Simulation summary

crystal	symmetry	system	method	remark	result
1T-niobium disulphide	-	-	r2SCAN+rVV10	-	D(E) averaged from about 0.2 eV below to about 0.2 eV above E_F 0.603 states/eV per atom; average Fermi velocity 4.508 10⁵ m/s
Ru₂HfGe₂	I4/mmm	-	LDA	-	D(E) averaged from about 0.2 eV below to about 0.2 eV above E_F 0.365 states/eV per atom
ordered Si₂.₅Ge₁.₅C	Cm	at 12 GPa	PBEsol	-	D(E) averaged from about 0.2 eV below to about 0.2 eV above E_F 0.110 states/eV per atom
delafossite PdCoO2	R-3m	-1% uniaxial strain along [0001]	PBEsol	-	D(E) averaged from about 0.2 eV below to about 0.2 eV above E_F 0.158 states/eV per atom; average Fermi velocity 5.381 10⁵ m/s; strain energy 1.590 meV atom⁻¹; uniaxial normal stress (compression negative) -4.820 GPa
Cu3Ti-type Cu₃Sn	-	+1.2% uniaxial strain along [010]	PBEsol	-	D(E) averaged from about 0.2 eV below to about 0.2 eV above E_F 0.265 states/eV per atom; strain energy 0.475 meV atom⁻¹; uniaxial normal stress (compression negative) 1.104 GPa
Nb4Si3	I4/mmm	-	r²SCAN	-	D(E) averaged from about 0.2 eV below to about 0.2 eV above E_F 0.578 states/eV per atom
Hf2Si	I4/mcm	-	PBEsol	-	D(E) averaged from about 0.2 eV below to about 0.2 eV above E_F 0.410 states/eV per atom; polycrystalline shear modulus in the Voigt-Reuss-Hill approximation 105.2 GPa; Hill-averaged Young's modulus 255.4 GPa; C11 266.7 GPa; C12 93.22 GPa; C13 83.16 GPa
NiAl₂Se₄	C2/m	on the lattice of NiCo2Se4	r²SCAN	-	D(E) averaged from about 0.2 eV below to about 0.2 eV above E_F 0.386 states/eV per atom
ordered YAs₀.₂₅Sb₀.₇₅	Cmmm	-	r²SCAN	-	D(E) averaged from about 0.2 eV below to about 0.2 eV above E_F 0.106 states/eV per atom
MnNiSi4	P4/mmm	-	BEEF-vdW	-	D(E) averaged from about 0.2 eV below to about 0.2 eV above E_F 0.510 states/eV per atom
AgAuS2	C2/m	-	r2SCAN+rVV10	-	D(E) averaged from about 0.2 eV below to about 0.2 eV above E_F 0.096 states/eV per atom
MgFePd6	P4/mmm	-1% biaxial strain in the (001) plane	r²SCAN	-	D(E) averaged from about 0.2 eV below to about 0.2 eV above E_F 0.745 states/eV per atom; spin polarisation in the vicinity of the Fermi level -26.10 %; highest spin magnetic moment among all atomic sites 3.448 μB
Sc₅Ga₄	C2/m	-	r²SCAN	-	D(E) averaged from about 0.2 eV below to about 0.2 eV above E_F 0.640 states/eV per atom; polycrystalline shear modulus in the Voigt-Reuss-Hill approximation 22.22 GPa; Hill-averaged Young's modulus 58.87 GPa; ν_VRH 0.325; polycrystalline longitudinal sound velocity 4.250 km s⁻¹; aggregate shear-wave velocity V_S 2.166 km s⁻¹
Pt₃Ag₅	R-3m	-	HSE06	doubtful	D(E) averaged from about 0.2 eV below to about 0.2 eV above E_F 0.281 states/eV per atom
Hf₆MoCu	Pmmm	-	rev-vdW-DF2	-	D(E) averaged from about 0.2 eV below to about 0.2 eV above E_F 1.061 states/eV per atom
B2 indium(III) phosphide	-	-	r²SCAN	-	D(E) averaged from about 0.2 eV below to about 0.2 eV above E_F 0.553 states/eV per atom; average Fermi velocity 9.570 10⁵ m/s
Ir₂AgRu₄	Imm2	at 2 GPa	LDA	-	D(E) averaged from about 0.2 eV below to about 0.2 eV above E_F 0.986 states/eV per atom
monoclinic trinickel tetraselenide	-	-	PBEsol	-	D(E) averaged from about 0.2 eV below to about 0.2 eV above E_F 0.541 states/eV per atom
NiAs-type NbS	P63/mmc	-3% uniaxial strain along [1-100]	HSE06	-	D(E) averaged from about 0.2 eV below to about 0.2 eV above E_F 0.534 states/eV per atom; average Fermi velocity 6.696 10⁵ m/s; strain energy 7.643 meV atom⁻¹; uniaxial normal stress (compression negative) -5.841 GPa
Ba6CaAu	I4/mmm	-	PBEsol	-	D(E) averaged from about 0.2 eV below to about 0.2 eV above E_F 1.333 states/eV per atom
ordered In₀.₆Al₀.₄P	C2/m	+2.4% biaxial strain in the (001) plane, other dimensions held	PBEsol	-	D(E) averaged from about 0.2 eV below to about 0.2 eV above E_F 0.471 states/eV per atom; strain energy 13.02 meV atom⁻¹; average of the two in-plane principal stresses (tension taken as positive) 4.402 GPa
TaNbIr	Fmmm	-	rev-vdW-DF2	-	D(E) averaged from about 0.2 eV below to about 0.2 eV above E_F 0.858 states/eV per atom
TiVO₄	I-4m2	-	PBEsol+SOC	-	D(E) averaged from about 0.2 eV below to about 0.2 eV above E_F 0.531 states/eV per atom; highest spin magnetic moment among all atomic sites 0.933 μB; highest atom-resolved orbital moment m_L in absolute value 0.049 μB
Fe₇Pt	P4/mmm	-	WC	-	D(E) averaged from about 0.2 eV below to about 0.2 eV above E_F 0.634 states/eV per atom; spin polarisation in the vicinity of the Fermi level -20.52 %; highest spin magnetic moment among all atomic sites 2.684 μB